First-principles data

| compound | case | functional | remark | electronic energy of the quartet relative to the sextet [eV] |
|---|---|---|---|---|
| gaseous CoF2(OH)⁺ | sextet, cation of: difluoro(hydroxo)cobalt | r2SCAN-D4//ωB97X-D3(BJ) | the quartet is spin-contaminated, so the true gap may differ much; a ground state's spin is unsure | 0.26 |